Compound & Case & Theory & Remark & Mean anion displacement relative to the cations [Å] & Mean effective charge of an anion over its switching displacement [e] \\
\hline
polar Pca2₁ phase of ZrO$_{2}$ with 6.25 cat.% Al and 6.25 cat.% Ta & fully relaxed, one Zr$_{28}$Al$_{2}$Ta$_{2}$O$_{64}$ SQS, uniform switching through the tetragonal P4_2/nmc structure & r2SCAN+rVV10 & - & 0.504 & -1.97 \\
Ca-doped polar orthorhombic ZrO$_{2}$ (Pca2₁) with Ca on 3.12% of cation sites and charge-compensating vacancies on 1.56% of O sites & +2% biaxially strained (001) film, disorder represented by a single Zr$_{31}$CaO$_{63}$ SQS, concerted polarization flip along the tetragonal pathway & r2SCAN+rVV10 & the tetragonal structure is no minimum here, so the path may pass by others & 0.486 & -1.89 \\
polar o-phase of HfO$_{2}$ (Pca2_1) with Si substituting 3.12% of the cations and 3.12% of the O sites left vacant without charge compensation & stress-free boundary conditions, one quasirandom Hf$_{31}$SiO$_{62}$ simulation cell, whole-cell polarization switching that swaps polar and spacer layers & r2SCAN+rVV10 & - & 0.529 & -1.98 \\
polar orthorhombic (Pca21) ZrO$_{2}$ & (111) film at -3% in-plane biaxial strain, single-domain switching, cross-plane oxygen motion through Pbcm & r2SCAN+rVV10 & - & 0.638 & -2.02 \\